Calculated properties

compound  space group  system  functional  remark  result
YRh₂Ge₂  I4/mmm  after r2SCAN structural relaxation  r²SCAN + spin-orbit coupling + Boltzmann transport with a constant mean free path  the same calculation in r2SCAN missed its lab check; a component's sign depends on the scattering that is assumed  ordinary weak-field Hall coefficient at 295 K (negative if electron-like) (field along a) 4.65 ×10⁻¹⁰ m³/C; ordinary weak-field Hall coefficient at 295 K (negative if electron-like) (field along c) -1.99 ×10⁻¹⁰ m³/C; ordinary weak-field Hall coefficient at 295 K (negative if electron-like) (averaged over directions) 2.44 ×10⁻¹⁰ m³/C
Nb₂CS MAX phase  -  after r2SCAN structural relaxation  HSE06 + Boltzmann transport with a constant mean free path  the same calculation in r2SCAN missed its lab check; a component's sign depends on the scattering that is assumed; so anisotropic that a polycrystal's value can lie far from the mean  ordinary weak-field Hall coefficient at 295 K (negative if electron-like) (field along a) 1.44 ×10⁻¹⁰ m³/C; ordinary weak-field Hall coefficient at 295 K (negative if electron-like) (field along c) -0.091 ×10⁻¹⁰ m³/C; ordinary weak-field Hall coefficient at 295 K (negative if electron-like) (averaged over directions) 0.932 ×10⁻¹⁰ m³/C
L21 Ni₂ScAl  -  after r2SCAN structural relaxation  HSE06 + Boltzmann transport with a constant mean free path  the same calculation in r2SCAN missed its lab check  ordinary weak-field Hall coefficient at 295 K (negative if electron-like) 1.42 ×10⁻¹⁰ m³/C
YNiGa₂  Cmcm  r2SCAN-relaxed structure, a < c < b  r²SCAN + spin-orbit coupling + Boltzmann transport with a constant relaxation time  the same calculation in r2SCAN missed its lab check on Hall coefficients for a constant mean free path; so anisotropic that a polycrystal's value can lie far from the mean  ordinary weak-field Hall coefficient at 295 K (negative if electron-like) (field along a) 0.838 ×10⁻¹⁰ m³/C; ordinary weak-field Hall coefficient at 295 K (negative if electron-like) (field along b) 2.88 ×10⁻¹⁰ m³/C; ordinary weak-field Hall coefficient at 295 K (negative if electron-like) (field along c) 3.77 ×10⁻¹⁰ m³/C; ordinary weak-field Hall coefficient at 295 K (negative if electron-like) (averaged over directions) 2.50 ×10⁻¹⁰ m³/C
alpha-Ta₅Si₃  -  after r2SCAN structural relaxation  LAK + Boltzmann transport with a constant mean free path  the same calculation in r2SCAN missed its lab check  ordinary weak-field Hall coefficient at 295 K (negative if electron-like) (field along a) -4.17 ×10⁻¹⁰ m³/C; ordinary weak-field Hall coefficient at 295 K (negative if electron-like) (field along c) -5.57 ×10⁻¹⁰ m³/C; ordinary weak-field Hall coefficient at 295 K (negative if electron-like) (averaged over directions) -4.63 ×10⁻¹⁰ m³/C
LaRu₂Al₂B  P4/mmm  after r2SCAN structural relaxation  r²SCAN + spin-orbit coupling + Boltzmann transport with a constant mean free path  the same calculation in r2SCAN missed its lab check  ordinary weak-field Hall coefficient at 295 K (negative if electron-like) (field along a) 8.75 ×10⁻¹⁰ m³/C; ordinary weak-field Hall coefficient at 295 K (negative if electron-like) (field along c) 1.61 ×10⁻¹⁰ m³/C; ordinary weak-field Hall coefficient at 295 K (negative if electron-like) (averaged over directions) 6.37 ×10⁻¹⁰ m³/C
Li₂AgPb  F4̄3m  after r2SCAN structural relaxation  PBEsol + Boltzmann transport with a constant relaxation time  the same calculation in r2SCAN missed its lab check on Hall coefficients for a constant mean free path  ordinary weak-field Hall coefficient at 295 K (negative if electron-like) 2.50 ×10⁻¹⁰ m³/C
Ca3Pd2  R-3  r2SCAN structure  r²SCAN + spin-orbit coupling + Boltzmann transport with a constant relaxation time  the same calculation in r2SCAN missed its lab check on Hall coefficients for a constant mean free path; a component's sign depends on the scattering that is assumed  ordinary weak-field Hall coefficient at 295 K (negative if electron-like) (field along a) -3.17 ×10⁻¹⁰ m³/C; ordinary weak-field Hall coefficient at 295 K (negative if electron-like) (field along c) -11.3 ×10⁻¹⁰ m³/C; ordinary weak-field Hall coefficient at 295 K (negative if electron-like) (averaged over directions) -5.90 ×10⁻¹⁰ m³/C
Ru₃Al₂B₂  Cmmm  r²SCAN geometry, c < a < b setting  r²SCAN + Boltzmann transport with a constant relaxation time  this method missed its lab check on Hall coefficients for a constant mean free path  ordinary weak-field Hall coefficient at 295 K (negative if electron-like) (field along a) 1.51 ×10⁻¹⁰ m³/C; ordinary weak-field Hall coefficient at 295 K (negative if electron-like) (field along b) 2.09 ×10⁻¹⁰ m³/C; ordinary weak-field Hall coefficient at 295 K (negative if electron-like) (field along c) 3.90 ×10⁻¹⁰ m³/C; ordinary weak-field Hall coefficient at 295 K (negative if electron-like) (averaged over directions) 2.50 ×10⁻¹⁰ m³/C
ZrPtSi  Pnma  r2SCAN structure, axes b < a < c  r²SCAN + Boltzmann transport with a constant mean free path  this method missed its lab check; the mean Hall coefficient's sign depends on the scattering that is assumed; the bands' parts of the mean Hall coefficient nearly cancel, so unequal scattering could change even its sign  ordinary weak-field Hall coefficient at 295 K (negative if electron-like) (field along a) -154 ×10⁻¹⁰ m³/C; ordinary weak-field Hall coefficient at 295 K (negative if electron-like) (field along b) 68.2 ×10⁻¹⁰ m³/C; ordinary weak-field Hall coefficient at 295 K (negative if electron-like) (field along c) 86.1 ×10⁻¹⁰ m³/C; ordinary weak-field Hall coefficient at 295 K (negative if electron-like) (averaged over directions) 0.071 ×10⁻¹⁰ m³/C
Zr₅CuSb₃  P6₃/mcm  after r2SCAN structural relaxation  HSE06 + Boltzmann transport with a constant relaxation time  the same calculation in r2SCAN missed its lab check on Hall coefficients for a constant mean free path; so anisotropic that a polycrystal's value can lie far from the mean  ordinary weak-field Hall coefficient at 295 K (negative if electron-like) (field along a) 4.85 ×10⁻¹⁰ m³/C; ordinary weak-field Hall coefficient at 295 K (negative if electron-like) (field along c) -15.2 ×10⁻¹⁰ m³/C; ordinary weak-field Hall coefficient at 295 K (negative if electron-like) (averaged over directions) -1.82 ×10⁻¹⁰ m³/C
Li₁₃Sn₅  P3̄m1  after r2SCAN structural relaxation  LAK + Boltzmann transport with a constant mean free path  the same calculation in r2SCAN missed its lab check; so anisotropic that a polycrystal's value can lie far from the mean  ordinary weak-field Hall coefficient at 295 K (negative if electron-like) (field along a) 4.87 ×10⁻¹⁰ m³/C; ordinary weak-field Hall coefficient at 295 K (negative if electron-like) (field along c) 2.50 ×10⁻¹⁰ m³/C; ordinary weak-field Hall coefficient at 295 K (negative if electron-like) (averaged over directions) 4.08 ×10⁻¹⁰ m³/C
Hf₅CuPb₃  P6₃/mcm  after r2SCAN structural relaxation  LAK + Boltzmann transport with a constant mean free path  the same calculation in r2SCAN missed its lab check; a component's sign depends on the scattering that is assumed; may not be converged; so anisotropic that a polycrystal's value can lie far from the mean  ordinary weak-field Hall coefficient at 295 K (negative if electron-like) (field along a) -1.67 ×10⁻¹⁰ m³/C; ordinary weak-field Hall coefficient at 295 K (negative if electron-like) (field along c) -2.69 ×10⁻¹⁰ m³/C; ordinary weak-field Hall coefficient at 295 K (negative if electron-like) (averaged over directions) -2.00 ×10⁻¹⁰ m³/C
ZrBe2  P6/mmm  r2SCAN structure  LAK + Boltzmann transport with a constant mean free path  the same calculation in r2SCAN missed its lab check; the lattice has imaginary phonons at 295 K in one or more functionals  ordinary weak-field Hall coefficient at 295 K (negative if electron-like) (field along a) 0.545 ×10⁻¹⁰ m³/C; ordinary weak-field Hall coefficient at 295 K (negative if electron-like) (field along c) 3.34 ×10⁻¹⁰ m³/C; ordinary weak-field Hall coefficient at 295 K (negative if electron-like) (averaged over directions) 1.48 ×10⁻¹⁰ m³/C
trigonal BaSi2  P-3m1  r2SCAN structure  r²SCAN + spin-orbit coupling + Boltzmann transport with a constant mean free path  the same calculation in r2SCAN missed its lab check  ordinary weak-field Hall coefficient at 295 K (negative if electron-like) (field along a) -0.160 ×10⁻¹⁰ m³/C; ordinary weak-field Hall coefficient at 295 K (negative if electron-like) (field along c) -3.29 ×10⁻¹⁰ m³/C; ordinary weak-field Hall coefficient at 295 K (negative if electron-like) (averaged over directions) -1.20 ×10⁻¹⁰ m³/C
LaI₂  I4/mmm  -  PBEsol + Boltzmann transport with electron-phonon scattering  the same calculation in r2SCAN missed its lab check on Hall coefficients for a constant mean free path; without dispersion, so weakly bound layers or chains may lie too far apart; so anisotropic that a polycrystal's value can lie far from the mean; numerically unsure, as it hardly conducts in one direction  ordinary weak-field Hall coefficient at 295 K (negative if electron-like) (field along a) -13.6 ×10⁻¹⁰ m³/C; ordinary weak-field Hall coefficient at 295 K (negative if electron-like) (field along c) -0.955 ×10⁻¹⁰ m³/C; ordinary weak-field Hall coefficient at 295 K (negative if electron-like) (averaged over directions) -9.38 ×10⁻¹⁰ m³/C; phonon-limited Hall mobility at 295 K (from the means over directions) 33 cm²/(V s)
β-MoGe2  I4/mmm  -  r²SCAN + Boltzmann transport with electron-phonon scattering  this method missed its lab check on Hall coefficients for a constant mean free path  ordinary weak-field Hall coefficient at 295 K (negative if electron-like) (field along a) -7.62 ×10⁻¹⁰ m³/C; ordinary weak-field Hall coefficient at 295 K (negative if electron-like) (field along c) 57.3 ×10⁻¹⁰ m³/C; ordinary weak-field Hall coefficient at 295 K (negative if electron-like) (averaged over directions) 14.0 ×10⁻¹⁰ m³/C; phonon-limited Hall mobility at 295 K (from the means over directions) 51 cm²/(V s)
Zr₅Sn₃N  P6₃/mcm  after r2SCAN structural relaxation  r²SCAN + spin-orbit coupling + Boltzmann transport with a constant relaxation time  the same calculation in r2SCAN missed its lab check on Hall coefficients for a constant mean free path  ordinary weak-field Hall coefficient at 295 K (negative if electron-like) (field along a) 0.150 ×10⁻¹⁰ m³/C; ordinary weak-field Hall coefficient at 295 K (negative if electron-like) (field along c) 7.90 ×10⁻¹⁰ m³/C; ordinary weak-field Hall coefficient at 295 K (negative if electron-like) (averaged over directions) 2.73 ×10⁻¹⁰ m³/C
LuNiSn  Pnma  r2SCAN structure, axes b < a < c  r²SCAN + Boltzmann transport with a constant relaxation time  this method missed its lab check on Hall coefficients for a constant mean free path  ordinary weak-field Hall coefficient at 295 K (negative if electron-like) (field along a) 6.80 ×10⁻¹⁰ m³/C; ordinary weak-field Hall coefficient at 295 K (negative if electron-like) (field along b) -0.187 ×10⁻¹⁰ m³/C; ordinary weak-field Hall coefficient at 295 K (negative if electron-like) (field along c) 3.15 ×10⁻¹⁰ m³/C; ordinary weak-field Hall coefficient at 295 K (negative if electron-like) (averaged over directions) 3.25 ×10⁻¹⁰ m³/C
Cr3Si-type Mo₃Os  -  after r2SCAN structural relaxation  HSE06 + Boltzmann transport with a constant mean free path  the same calculation in r2SCAN missed its lab check; the mean Hall coefficient's sign depends on the scattering that is assumed  ordinary weak-field Hall coefficient at 295 K (negative if electron-like) 0.364 ×10⁻¹⁰ m³/C
C40 NbSi₂  P6₂22  after r2SCAN structural relaxation  r²SCAN + spin-orbit coupling + Boltzmann transport with a constant relaxation time  the same calculation in r2SCAN missed its lab check on Hall coefficients for a constant mean free path; the mean Hall coefficient's sign depends on the scattering that is assumed  ordinary weak-field Hall coefficient at 295 K (negative if electron-like) (field along a) -2.07 ×10⁻¹⁰ m³/C; ordinary weak-field Hall coefficient at 295 K (negative if electron-like) (field along c) 2.93 ×10⁻¹⁰ m³/C; ordinary weak-field Hall coefficient at 295 K (negative if electron-like) (averaged over directions) -0.404 ×10⁻¹⁰ m³/C
ScZn₂  P6₃/mmc  after r2SCAN structural relaxation  PBEsol + Boltzmann transport with a constant mean free path  the same calculation in r2SCAN missed its lab check  ordinary weak-field Hall coefficient at 295 K (negative if electron-like) (field along a) -0.989 ×10⁻¹⁰ m³/C; ordinary weak-field Hall coefficient at 295 K (negative if electron-like) (field along c) -1.06 ×10⁻¹⁰ m³/C; ordinary weak-field Hall coefficient at 295 K (negative if electron-like) (averaged over directions) -1.01 ×10⁻¹⁰ m³/C
Nb5Ni4P4  I4/m  r2SCAN structure  r²SCAN + spin-orbit coupling + Boltzmann transport with a constant relaxation time  the same calculation in r2SCAN missed its lab check on Hall coefficients for a constant mean free path; a component's sign depends on the scattering that is assumed  ordinary weak-field Hall coefficient at 295 K (negative if electron-like) (field along a) 0.463 ×10⁻¹⁰ m³/C; ordinary weak-field Hall coefficient at 295 K (negative if electron-like) (field along c) -1.19 ×10⁻¹⁰ m³/C; ordinary weak-field Hall coefficient at 295 K (negative if electron-like) (averaged over directions) -0.086 ×10⁻¹⁰ m³/C
CoZn₁₃  C2/m  r2SCAN-optimized geometry, lattice parameters a > b > c  r²SCAN + Boltzmann transport with a constant mean free path  this method missed its lab check; the bands' parts of the mean Hall coefficient nearly cancel, so unequal scattering could change even its sign  ordinary weak-field Hall coefficient at 295 K (negative if electron-like) (averaged over directions) 1.72 ×10⁻¹⁰ m³/C
δ-Ga  R3̄m  after r2SCAN structural relaxation  HSE06 + Boltzmann transport with a constant mean free path  the same calculation in r2SCAN missed its lab check; the mean Hall coefficient's sign depends on the scattering that is assumed  ordinary weak-field Hall coefficient at 295 K (negative if electron-like) (field along a) -0.346 ×10⁻¹⁰ m³/C; ordinary weak-field Hall coefficient at 295 K (negative if electron-like) (field along c) -0.652 ×10⁻¹⁰ m³/C; ordinary weak-field Hall coefficient at 295 K (negative if electron-like) (averaged over directions) -0.448 ×10⁻¹⁰ m³/C
Zr5AlSb3  P63/mcm  r2SCAN structure  LAK + Boltzmann transport with a constant relaxation time  the same calculation in r2SCAN missed its lab check on Hall coefficients for a constant mean free path  ordinary weak-field Hall coefficient at 295 K (negative if electron-like) (field along a) 2.32 ×10⁻¹⁰ m³/C; ordinary weak-field Hall coefficient at 295 K (negative if electron-like) (field along c) -8.94 ×10⁻¹⁰ m³/C; ordinary weak-field Hall coefficient at 295 K (negative if electron-like) (averaged over directions) -1.43 ×10⁻¹⁰ m³/C
Mo2SbS2  P21/m  r2SCAN structure, axes b < a < c  HSE06 + Boltzmann transport with a constant mean free path  the same calculation in r2SCAN missed its lab check; so anisotropic that a polycrystal's value can lie far from the mean  ordinary weak-field Hall coefficient at 295 K (negative if electron-like) (averaged over directions) 6.07 ×10⁻¹⁰ m³/C
YGe₃  Cmcm  r²SCAN geometry, c < a < b setting  PBEsol + Boltzmann transport with a constant relaxation time  the same calculation in r2SCAN missed its lab check on Hall coefficients for a constant mean free path; so anisotropic that a polycrystal's value can lie far from the mean  ordinary weak-field Hall coefficient at 295 K (negative if electron-like) (field along a) -1.54 ×10⁻¹⁰ m³/C; ordinary weak-field Hall coefficient at 295 K (negative if electron-like) (field along b) 0.246 ×10⁻¹⁰ m³/C; ordinary weak-field Hall coefficient at 295 K (negative if electron-like) (field along c) 2.32 ×10⁻¹⁰ m³/C; ordinary weak-field Hall coefficient at 295 K (negative if electron-like) (averaged over directions) 0.342 ×10⁻¹⁰ m³/C
ScAgGe  P6̄2m  after r2SCAN structural relaxation  r²SCAN + Boltzmann transport with a constant relaxation time  this method missed its lab check on Hall coefficients for a constant mean free path; the mean Hall coefficient's sign depends on the scattering that is assumed; so anisotropic that a polycrystal's value can lie far from the mean  ordinary weak-field Hall coefficient at 295 K (negative if electron-like) (field along a) -3.35 ×10⁻¹⁰ m³/C; ordinary weak-field Hall coefficient at 295 K (negative if electron-like) (field along c) 88.3 ×10⁻¹⁰ m³/C; ordinary weak-field Hall coefficient at 295 K (negative if electron-like) (averaged over directions) 27.2 ×10⁻¹⁰ m³/C
LuRh₃B₂  P6/mmm  after r2SCAN structural relaxation  HSE06 + Boltzmann transport with a constant relaxation time  the same calculation in r2SCAN missed its lab check on Hall coefficients for a constant mean free path; may not be converged; so anisotropic that a polycrystal's value can lie far from the mean  ordinary weak-field Hall coefficient at 295 K (negative if electron-like) (field along a) 3.05 ×10⁻¹⁰ m³/C; ordinary weak-field Hall coefficient at 295 K (negative if electron-like) (field along c) 6.01 ×10⁻¹⁰ m³/C; ordinary weak-field Hall coefficient at 295 K (negative if electron-like) (averaged over directions) 4.04 ×10⁻¹⁰ m³/C
L10 PtZn  P4/mmm  r2SCAN structure  r²SCAN + Boltzmann transport with a constant relaxation time  this method missed its lab check on Hall coefficients for a constant mean free path  ordinary weak-field Hall coefficient at 295 K (negative if electron-like) (field along a) -0.176 ×10⁻¹⁰ m³/C; ordinary weak-field Hall coefficient at 295 K (negative if electron-like) (field along c) 1.61 ×10⁻¹⁰ m³/C; ordinary weak-field Hall coefficient at 295 K (negative if electron-like) (averaged over directions) 0.419 ×10⁻¹⁰ m³/C
ε-TiH₂  I4/mmm  after r2SCAN structural relaxation  r²SCAN + Boltzmann transport with a constant relaxation time  this method missed its lab check on Hall coefficients for a constant mean free path  ordinary weak-field Hall coefficient at 295 K (negative if electron-like) (field along a) -2.85 ×10⁻¹⁰ m³/C; ordinary weak-field Hall coefficient at 295 K (negative if electron-like) (field along c) -6.64 ×10⁻¹⁰ m³/C; ordinary weak-field Hall coefficient at 295 K (negative if electron-like) (averaged over directions) -4.12 ×10⁻¹⁰ m³/C